1. Th in the symmetric tilt Σ3(112)/[1-10] GB of fcc Ir, solute on the Ir site 0.5 Å away from the interface plane, boundary area of 0.72 nm² per solute atom: r²SCAN (remark: this method missed its lab check) segregation energy from a substitutional site in bulk Ir (negative if bound) -1.36 eV